Calculations on Ta6FeP2 in P-62m (+1.12% shear strain between [1-100] and [11-20]) with vdW-DF-cx yield an electronic density of states near the Fermi level (within about 0.2 eV) of 0.694 states/eV per atom.
Calculations on Ti6CuTeSe in P-6 with r²SCAN+SOC yield an electronic density of states near the Fermi level (within about 0.2 eV) of 0.605 states/eV per atom.
With r²SCAN, we obtain for TiMo3W2PtCu in Pm a mean bond length between the Cu site and its 12 nearest neighbours of 2.766 angstrom.
Calculations on Mg2TiSiN4 in Pm with TM yield a calculated band gap of 2.94 eV.
With AM05, we obtain for ordered Hf3Zr0.5Ti0.5N in P4/mmm an electronic density of states near the Fermi level (within about 0.2 eV) of 0.870 states/eV per atom.
With PBEsol, we obtain for α-cristobalite germanium dioxide in P41212 (under uniaxial strain of -0.8% in the [110] direction) a lattice parameter a of 4.968 angstrom, a lattice parameter c of 7.199 angstrom, a crystallographic density Dx of 3.912 g cm⁻³, a nearest-neighbor distance averaged over all atoms of 1.754 angstrom, a min. O–1NN distance of 1.754 angstrom and a distance from oxygen to the furthest atom in its first coordination sphere of 1.758 angstrom. When unstrained GeO2 (phase not stated) is measured, the density is 4.228 g/cm³ (298 K). When unstrained GeO2 (α-cristobalite type, P41212) is measured, a = 4.99, c = 7.06 Å.
With Hartree-Fock, we obtain for Sn2SiSe3S in Cc (remark: doubtful: it includes the strain energy of another functional's geometry) an E − E(Cm order, 56% unlike pairs) of 18.17 meV per atom.
With GAM, we obtain for Al3MoRu2 in P4/mmm a single-crystal elastic constant C33 of 269.2 GPa, a single-crystal elastic constant C44 of 152.5 GPa, a Poisson's ratio (Voigt–Reuss–Hill average) of 0.266, a polycrystalline longitudinal sound velocity of 6.667 km/s, an aggregate shear-wave velocity VS of 3.766 km/s and a Debye temperature derived from elastic moduli of 517.6 K.
Calculations on La2YScO6 in P-6m2 with B3PW91 yield a calculated band gap of 3.41 eV.
With r²SCAN, we obtain for KTlInTiCl6 in R3 (-1% (11-20) biaxial strain) a V/N of 29.2 A^3/atom.
With rVV10, we obtain for C2H4N2Te2 in P21/c an electron effective mass of 1.17 m_0.
Calculations on SrCaMgAl7 in P-4m2 with PET-OMat-S (machine-learned potential) yield a minimum optical phonon frequency ω_min at the Γ point (imaginary modes negative) of 28.72 cm⁻¹.
With HSE06+BSE, we obtain for Sc2S3 (scandium(III) sulfide) in R-3m an EB of the lowest-lying direct exciton of 0.298 eV, a lowest dipole-allowed exciton energy of 2.910 eV, a strong optical absorption onset E_onset at 10 μm⁻¹ of 2.802 eV, a spectral reflectance at 589 nm of 24.54 % and a refractive index n (λ = 589 nm) of 2.963.
With r²SCAN, we obtain for CoNiV2Sb4 in P-3m1 an electronic density of states near the Fermi level (within about 0.4 eV) of 0.747 states/eV per atom.
Calculations on CsHI2 in I4/mcm (under uniaxial strain of -1.5% in the [100] direction) with HSE06 yield a calculated lowest direct bandgap of 4.818 eV, a hole effective mass mh* harmonically averaged over directions of 1.099 m_0, an E(ε) − E(0) of 0.274 meV per atom and a longitudinal stress in uniaxial tension (+) or compression (−) of -0.134 GPa.
With MACE-MPA-0 (machine-learned potential), we obtain for Ti3MoCo2Si2Ge in Ima2 a formation enthalpy of -0.70 eV/atom.
With r²SCAN, we obtain for CdGd3O in R-3m an electronic density of states near the Fermi level (within about 0.4 eV) of 0.654 states/eV per atom and a highest spin moment of any atom of 7.112 μB.
With TASK, we obtain for C6H8N2 in P21/c (P = 3 GPa) a calculated band gap of 2.81 eV.
Calculations on Ga5N3P2 in R3m (+3% (0001) biaxial strain) with SevenNet-l3i5 (machine-learned potential) yield an E(ε) − E(0) of 13.21 meV per atom and an average in-plane stress (σxx + σyy)/2 (tensile > 0) of 4.650 GPa.
Calculations on IrCu4Ag in P3m1 (+2% uniaxial strain along [11-20]) with LDA (remark: doubtful: the average over energy may be far from the value at the Fermi level itself, and can even change the other way) yield an electronic density of states near the Fermi level (within about 0.2 eV) of 0.501 states/eV per atom.
With r²SCANh, we obtain for CoMn2NbO6 in P1 a highest spin moment of any atom of 4.356 μB.
Calculations on Fe2ZrGa2 in I4/mmm with LDA (remark: doubtful: it includes the strain energy of another functional's geometry) yield a formation enthalpy of -0.28 eV/atom.
Calculations on NbCr3Al2C2 in P3m1 with SevenNet-l3i5 (machine-learned potential) (remark: without LO-TO splitting) yield a highest optical phonon frequency at Γ of 626 cm⁻¹.
Calculations on MnFe9CoPt in P4mm with PBEsol yield an electronic density of states near the Fermi level (within about 0.4 eV) of 1.022 states/eV per atom, a spin polarization P close to the Fermi level of 3.42 % and a highest spin moment of any atom of 2.626 μB.